Ba2BiPuO6 [C2/m] by r2SCAN+U → E above hull 0.0 meV/atom, volumetric mass density 8.07 g/cc
YMgPt2Zn2 [P-3m1] by r²SCAN → ε_2 at 0.5 eV excluding the intraband (Drude) term 38, ε_2 at 0.75 eV excluding the intraband (Drude) term 47, ε_2 at 1 eV excluding the intraband (Drude) term 42, ε_2 at 1.25 eV excluding the intraband (Drude) term 26, ε_2 at 1.5 eV excluding the intraband (Drude) term 18, ε_2 at 2 eV excluding the intraband (Drude) term 16
bismuth metasilicate [Pnma] by r²SCAN → average Bader volume of Bi 19.5 Å^3, average Bader volume of Si 2.8 Å^3, average Bader volume of O 14.5 Å^3
Rb3TeO4F [P-43m] by r2SCAN + spin-orbit coupling → spin-splitting energy ΔE (VB) 0.00 meV, SOC-induced conduction-band spin splitting 0.00 meV